First-principles data

HfO$_{2}$/SiO$_{2}$ gate stack on Si$_{0.75}$Ge$_{0.25}$(001) biaxially strained to Si, O vacancy with added F (charge +1; at the Si0.75Ge0.25/SiO2 interface at the channel's upper face; nearest its centre are F at 0.0 Å, Si at 1.8 Å and Si at 1.8 Å) in a stack by PBEsol on HSE06 geometries (remark: atoms' shifts narrowly missed their lab check; one small model of the interface; the alloy is an ordered stand-in) => defect-induced Si 2p BE shift without final-state effects (mean of 2 atoms 1.8 Å from the defect center) 1.15 eV, defect-induced O 1s BE shift without final-state effects (mean of 2 atoms 2.5 Å from the defect center) 0.72 eV, defect-induced Si 2p BE shift without final-state effects (mean of 2 atoms 3.2 Å from the defect center) 0.46 eV, initial-state Ge 2p BE with the defect minus that without it, for one atom 3.2 Å from the defect center 0.46 eV, initial-state Si 2p BE with the defect minus that without it, for one atom 3.3 Å from the defect center 0.47 eV, initial-state Ge 2p BE with the defect minus that without it, for one atom 3.6 Å from the defect center 0.36 eV
4H-SiC(1$\bar{1}$00) with an overlayer of SiO$_{2}$, C vacancy (charge +2; 5.6 Å into the 4H-SiC from the interface; nearest its centre are Si at 1.9 Å, Si at 2.0 Å and Si at 2.0 Å) in a stack by PBEsol on HSE06 geometries (remark: atoms' shifts narrowly missed their lab check; one small model of the interface) => initial-state Si 2p BE with the defect minus that without it, for one atom 3.6 Å from the defect center 0.71 eV